Calculated properties

| Formula | Symmetry | Case | Functional | Remark | Result |
|---|---|---|---|---|---|
| wurtzite AlN with Mg on 12.5% of the cation sites and Zr on 12.5% of the cation sites, with the dopants filling whole columns along c | - | stress-free, Al36Mg6Zr6N48 cell, uniform polarization reversal through the layered hexagonal structure | r2SCAN+rVV10 | - | volume per cation site at the transition state 21.20 Å^3; saddle-point c/a ratio 1.281; calculated bandgap energy (at the transition state) 2.30 eV |
| HfO₂:Gd (Pca2₁, 6.25% cation-site substitution, 1.56% of O sites vacant for charge balance) | - | lattice-matched to the polar phase's (001) plane under +1% biaxial strain, own minimum-energy orientation, cation disorder from a single Hf₃₀Gd₂O₆₃ SQS | LDA | not checked against measurements | total energy relative to the ferroelectric orthorhombic (Pca2_1) film -5.4 meV per formula unit |
| amorphous InGaZnO₄ slab bearing 6.9 OH per square nanometer of surface | - | band of the Ga-O stretch of O bonded to three Ga and Zn (mixed with the Zn-O stretch of O bonded to three Ga and Zn; one mode per cell) at the reacting site before the step O-GaMe2* + H2O → O-GaMe(OH)* + CH4 (earlier: GaMe3 binds at O-H and loses Me as CH4), simulation cell of 1.2 nm² | rev-vdW-DF2 | not checked against measurements; one small patch, and a learned potential made the glass; less sure, as it couples to atoms that were held | IIR per cell (E ⊥ surface) 0.2 km/mol |
| amorphous Ga₂O₃ (a-Ga₂O₃) | - | Ga atom (with a share of the trapped electrons; neighbours O at 1.88, 1.95 and 1.97 Å; nearest metal Ga at 2.42 Å; 1.38 Å from the defect) at an O vacancy with one H 2.1 Å away (charge -1; as H on metal; the missing O was bonded to 3 Ga; the metals nearest to the vacant site are Ga at 1.4 Å, Ga at 1.6 Å, Ga at 2.2 Å, Ga at 3.2 Å and Ga at 3.6 Å) | r2SCAN | not checked against measurements; a learned potential made the glass; metals trap two of the electrons; without the cell's charged background, about 0.2 eV higher per unit of positive charge; with the core hole its sign may differ | Ga 1s BE shift (initial state only) vs. mean Ga BE of the defect-free film 0.16 eV; Ga 1s BE shift (initial state only, same atom, defective minus pristine) 0.06 eV |
| GaAs (F-43m) with Y on 6.25% of the Ga sites (1.4×10²¹ cm⁻³) | - | periodic array of neutral dopants, at the undoped r2SCAN lattice, no spin-orbit coupling | LAK on r2SCAN geometries | not checked against measurements | doping-induced valence band edge shift (aligned at the host cores) -0.114 eV; valence-band-edge spectral weight after doping 95 %; projection of the VBM state onto Y 6.8 %; change in CBM energy due to doping, with the host atom cores as reference 0.081 eV; retained spectral weight at the conduction band minimum (CBM) 84 %; atom-projected weight of Y at the conduction band edge EC 0.3 % |
| rutile GeO2 | P42/mnm | Al on Ge's site next to a vacancy of O, charge 0, spin 1/2, about C2v symmetry, nucleus: O with 3 Ge at 1.87 to 1.93 Å, 1.87 Å from the atom with the most spin | DD-PBE0 on HSE06 geometries | this charge is never the stable one | Fermi contact hyperfine coupling a_iso of ¹⁷O -165 MHz; uniaxial hyperfine constant b of the oxygen-17 nucleus (A∥ = a + 2b) -16.2 MHz; ¹⁷O quadrupolar coupling constant CQ 9.00 MHz; Voronoi spin population of the atom 0.109 electrons |
| clean InP(110) | - | surface P atom (bonded to 3 In, and to In of the adsorbate; 0.1 Å below the adsorbate-free surface's top heavy atom; one of 2 alike) beside the adsorbed product of the step InMe3 → InMe2* + Me*, adsorbed at a surface density of 0.68 × 10¹⁴ per cm² | HSE06 ΔSCF on r2SCAN+rVV10 geometries | its lab check passed, but had no case like this; the product may have lower forms | P 2p3/2 binding energy (referenced to the vacuum level of the adsorbate-free surface, calibrated to one measured line) 133.30 eV; P 2p3/2 chemical shift referenced to the substrate's own P 2p3/2 line -0.04 eV |
| aqueous cleavage of the Si-Br bond of Si(SiH3)3-Br (a cluster model of silicon after a halogen's etch) by HO2⁻ (keeping its O-O bond) | - | 3 added explicit waters, c(etchant) = 1 mol/L, associative path instead of the lowest path located | LC-ωPBE-D3(BJ)/SMD//B3LYP-D4 | this method missed its lab check; rough, as a constrained structure stands in for a saddle | Gibbs free energy barrier at 25 °C (largest rise from the reactants or any preceding minimum) 24.5 kJ mol⁻¹ |
| Sn substituting for Al at the Σ3 (111)[1-10] symmetric tilt grain boundary in CsCl-type RhAl | - | one solute atom per 0.61 nm² | RPBE | not checked against measurements; the fracture surfaces are metastable | Δ(2γ_int) per solute atom in the Rice-Wang model, solute at its most stable site on either fracture surface (negative = embrittling) -2.02 eV |
| H diffusion along the coincidence interface of Ru(0001) with N-terminated wurtzite AlN(000-1) | - | matched at 4:3 surface cells, rotated by 30°, AlN strained by 0.5% and 0.5% | r2SCAN | this method missed its lab check; an idealized interface | ΔE_sub of H relative to the most stable H state there 0.62 eV; interstitial H energy relative to the most stable H site there 0.00 eV |
| an extra Sb atom in amorphous SiBCN with 8% H | - | charge +1, mean over cells' lowest sites | r2SCAN | the glass is a bond-switching model; the guest binds to a flaw of the glass in some cells; charge or spin leaves the guest in some cells | QB(Sb) 0.97 e; N↑ − N↓ 0.7 μB |
| bare AlN(10-10) | - | N atom (bonded to 2 C and Hf) of adsorbed HfCp(NMe2)3 (with a ligand detached from its metal), coverage 0.59 per nm² | PBEsol ΔSCF on r2SCAN+rVV10 geometries | its lab check passed, but had no case like this; partly dissociated, with a bond stretched by over 18%; at best metastable, as a reacted form is lower | N 1s chemical shift referenced to the substrate's own N 1s line 1.90 eV |